DFT results

migration of Hf atoms through the bulk rhodium lattice by RPBE (remark: the same calculation in r2SCAN missed its lab check) -> diffusion activation energy Q, including any defect formation 3.28 eV
C diffusion along the Σ7 (21-30)[0001] symmetric tilt grain boundary in hcp Ru by RPBE (remark: the same calculation in r2SCAN missed its lab check) -> Q ∥ [0001] (incl. any defect formation) 0.68 eV, Q ∥ [4-510] (incl. any defect formation) 1.68 eV, activation energy difference relative to bulk diffusion, along the easiest direction -0.72 eV, Qgb,min − Q_bulk + E_seg -1.85 eV